Computed values

tetragonal Mn2Pd3 (I4/mmm) / r2SCAN / theoretical density 9.65 g cm⁻³ / E_compound − E_competing phases 18 meV/atom / cohesive energy 4.23 eV per atom / Fermi-level density of states 0.28 per eV per atom
MoCoPd3P5 (Pnma) / r²SCAN+rVV10 / theoretical density 7.14 g cm⁻³ / E_compound − E_competing phases 159 meV/atom / cohesive energy 4.61 eV per atom / Fermi-level density of states 0.39 per eV per atom